Crystal	Case	Method	Remark	Result
W(100) without adsorbates	one impact of a neutral 25 eV He atom, incident along the normal, on a line that passes 1.87 Å from W at the top and 0.60 Å from W 1.5 Å below the top, slab at 0 K, depths below the host's highest atom, negative above it	r2SCAN molecular dynamics	one trajectory, not a mean	distance from the impinging particle to its closest neighbor after 0.4 fs of simulation time 3.51 Å; distance from the impinging particle to its closest neighbor after 2.3 fs of simulation time 2.98 Å; distance from the impinging particle to its closest neighbor after 4.1 fs of simulation time 2.51 Å; distance from the impinging particle to its closest neighbor after 6.1 fs of simulation time 2.13 Å; distance from the impinging particle to its closest neighbor after 8 fs of simulation time 1.90 Å; distance from the impinging particle to its closest neighbor after 10.1 fs of simulation time 1.39 Å
Si(100)-(2×1), with one Cl on each dimer atom	one impact of a neutral 50 eV Ar atom, incident along the normal, on a line that passes 0.51 Å from Cl 1.9 Å above the top and 0.27 Å from Si at the top, slab at 0 K, depths below the host's highest atom, negative above it	r2SCAN molecular dynamics	one trajectory, not a mean	distance from the impinging particle to its closest neighbor after 0.8 fs of simulation time 3.66 Å; distance from the impinging particle to its closest neighbor after 5 fs of simulation time 3.01 Å; distance from the impinging particle to its closest neighbor after 9.2 fs of simulation time 2.38 Å; distance from the impinging particle to its closest neighbor after 13.5 fs of simulation time 1.78 Å; distance from the impinging particle to its closest neighbor after 18.7 fs of simulation time 1.40 Å; distance from the impinging particle to its closest neighbor after 27.9 fs of simulation time 2.30 Å